DFT results

crystal & symmetry & theory & E$_{form}$ [eV per atom] \\
\hline
Sn$_2$GeSiO$_8$ & P1, triclinic & DFT (PBEsol) & -1.9 \\